Computed values

[HSE06] (10-10) Al3In2PdY3 surface (space group P-62m), 12.3 Å film: work function = 3.5 eV
[HSE06] Sn4Cu2Ag, (10-11)-oriented slab, about 7 Å thick (on the ordered crystal's own axes), with Bi for the outermost Sn: work function = 4.3 eV
[r2SCAN] (110) half-Heusler BiNiZr surface, 11.0 Å film: work function = 4.1 eV
[r2SCAN] SmNi2Ge2 (space group I4/mmm), (100) surface, 4.1 Å film: work function = 3.9 eV
[rVV10] PdMnTe2 (space group R3m), 2D form, 1 layer (remark: doubtful): work function = 4.8 eV
[PBEsol] (11-20) VB3 surface (space group R-3m), 7.3 Å film: work function = 4.9 eV
[PBEsol] (11-20) Al2Mo4WTa surface (space group R-3m), 4.4 Å film: work function = 4.5 eV
[r²SCAN+SOC] Sr2CaGa2Ge2 (space group Immm), (010) surface, 4.6 Å film: work function = 2.8 eV
[HSE12] (010) GaNi2La2 surface (space group C2/c), 11.0 Å film: work function = 3.0 eV
[AM05] (100) CrB-type ZrSi surface, 9.3 Å film: work function = 3.5 eV
[HISS+SOC] (100) Al2Ta3 surface (space group P4/mbm), 17.3 Å film: work function = 4.3 eV
[LDA] CdPSe2S, Br_Se defect in a sheet, 1 in 12 (remark: doubtful): work function = 5.3 eV
[PBEsol] (010) W3Ti surface (space group Immm), 8.9 Å film: work function = 4.8 eV
[r2SCAN] BaAgBi (space group P-6m2), (11-20) surface, 7.3 Å film: work function = 3.3 eV
[HSE06] (100) PdPt2Ti2 surface (space group P4/mbm), 7.3 Å film: work function = 4.4 eV
[r2SCAN] MgZr2As2 (space group P4/mbm), (101) surface, 12.8 Å film: work function = 3.7 eV
[PBEsol] (110) AgZr2Sc2 surface (space group I4/mmm), 6.7 Å film: work function = 3.4 eV
[r2SCAN] (100) NiVSi surface (space group Pnma), 14.8 Å film: work function = 4.9 eV
[LDA] Nb3In (space group P4/mmm), (110) surface, 12.0 Å film: work function = 4.6 eV
[LDA] Sc3AgIn2 (space group P-3m1), (10-10) surface, 4.3 Å film: work function = 3.3 eV
[r2SCAN] SnCu2Br6, Sn_Cu (q = 0) defect in a sheet, 36-atom cell (remark: doubtful): work function = 5.3 eV
[HISS] (110) AlNiCoTa surface (space group F-43m), 4.2 Å film: work function = 4.7 eV
[HSE06] W2Al (space group P-3m1), (11-20) surface, 13.3 Å film: work function = 5.0 eV
[r²SCAN+D3(BJ)] Ti3VTe8 (space group R-3m), sheet, 1 layer: work function = 5.1 eV
[HISS] (110) Pd2GeSi surface (space group P4mm), 4.8 Å film: work function = 4.8 eV
[HSE06] TiHf3Te8, Bi_Te defect (next to 3 Hf) in a sheet, 1 in 24: work function = 5.0 eV
[HSE06] (0001) Al4Ni2Co surface (space group R-3m), 12.9 Å film: work function = 4.4 eV
[PBEsol] (110) BiTaTi2 surface (space group P4/mmm), 9.8 Å film: work function = 4.2 eV
[vdW-DF2] (110) Pt4Co3W2 surface (space group C2/m), 10.3 Å film: work function = 5.0 eV
[LDA] (10-10) Al6Ga2Fe surface (space group P-62m), 6.1 Å film: work function = 4.3 eV
[PBEsol] (11-20) ZnAg2La surface (space group R-3m), 6.9 Å film: work function = 3.6 eV
[r2SCAN] CaPd2Sn, (100) film, about 8 Å thick (on the ordered crystal's own axes), with Pb for the outermost Sn: work function = 3.4 eV